| Compound | Case | Functional | Remark | O 1s BE shift (initial state only) vs. mean O BE of the defect-free film [eV] | Initial-state ΔBE(O 1s) vs. the same atom without the defect [eV] |
|---|---|---|---|---|---|
| amorphous InGaZnO<sub>4</sub> cooled from the melt at 270 K/ps | O atom (bonded to 1 In, 1 Ga and 1 Zn; 3.79 Å from the defect) at interstitial H (charge +1; as a hydroxyl; nearest metals Ga at 2.3 Å, Ga at 2.7 Å, Zn at 2.7 Å, In at 2.8 Å and Zn at 3.0 Å) | r²SCAN | not checked against measurements; a learned potential made the glass; without the cell's charged background, about 0.2 eV higher per unit of positive charge; with the core hole its sign may differ | 0.22 | 0.11 |